Calculated properties

crystal  space group  case  theory  incompressibility [GPa]
Ni2Co2RuSi10  R3m  -  SevenNet-l3i5 (machine-learned potential)  172
Hg2CdMgTe4  P3m1  -  MACE-MPA-0 (machine-learned potential)  33
NbTaCrN3  P3m1  -  PET-OMat-S (machine-learned potential)  267
Ag4SnBi  F-43m  -  LDA  96
HfFeMnGe2  I-4m2  -  LDA  184
InNbTiC  P-3m1  constrained to the HfNbInC lattice  r2SCAN  102
RuMo7  Im-3m  constrained to the V7Ru lattice  MACE-MPA-0 (machine-learned potential)  502
Cu2CdPbS3Te  Cm  -  r2SCAN  59
Cd2Al  Immm  -  WC  71
SnAuNi4  C2/m  -  SevenNet-0 (machine-learned potential)  156
Ca2SbI  P3m1  -  PBEsol  28
CaBa3Te4  P4/mmm  -  PET-OMat-S (machine-learned potential)  30